First-principles data

## isolated Al(ads) on biaxially strained Cu(110) (ε = −1.5%, compressive)
transition-state theory on RPBE with r²SCAN+rVV10's prefactor results
remark: not checked against measurements; the prefactor is assumed, and may be tenfold off; only a scale, as the barrier is under 3 kT
rate per path of the adatom exchange mechanism with a surface-layer atom at 400 °C: 2.5e+11 s⁻¹